First-principles data

compound	symmetry	case	method	remark	result
HfO2	Pca21	Mg on Hf's site next to Ti on Hf's site, charge -1, spin 1/2, about C1 symmetry, nucleus: Hf with 7 O at 2.02 to 2.25 Å, 2.25 Å from the atom with the most spin	HSE06 hybrid DFT	this charge is never the stable one; the electron may be partly the host's own; the isotropic part lacks core polarization	smallest-magnitude principal value of the ¹⁷⁷Hf hyperfine tensor -14.9 MHz; hafnium-177 hyperfine interaction tensor eigenvalue with the middle absolute value -15.7 MHz; ¹⁷⁷Hf A-tensor eigenvalue of largest magnitude -16.1 MHz
interstitial O near the interface of SiO2 on 4H-SiC(11-20)	-	7.4 Å into the 4H-SiC from interface 2, bonded to 1 C + 1 Si at charge 0, bonded to 4 Si at charge -2	TASK	one site in one model; shallow levels aren't counted	thermodynamically stable charge state with EF at the 4H-SiC valence band maximum 0.00 e; stable charge q for a Fermi energy at the 4H-SiC conduction-band edge -2 e